DFT results

Crystal & Symmetry & Case & Theory & Remark & Formation energy [eV] \\
\hline
Zr$_{3}$Ag & Pm$\bar{3}$m, #221 & O$_\text{i}^{×}$, 32-atom supercell, Zr-rich conditions & PW91 & doubtful: it includes the strain energy of another functional's geometry & -5.34 \\
ordered WSe$_{1.5}$Te$_{0.5}$ & P$\bar{3}$m1, #164 & Te$_\text{W}^{×}$ (next to 6 Se), vs. pure elements, 36 atoms/cell & vdW-DF-cx & doubtful: it includes the strain energy of another functional's geometry & 4.49 \\
Ag$_{3}$Zn$_{3}$Ge$_{2}$ & Pmm2, #25 & Vac$_\text{Zn}^{×}$ (site 2 of 2), vs. pure elements, 32 atoms/cell & MACE-MPA-0 (machine-learned potential) & - & 0.08 \\
HfTi2N3 & P-3m1 & neutral Ti vacancy, 24-atom cell, from the pure elements & PBE & doubtful: it includes the strain energy of another functional's geometry & 3.23 \\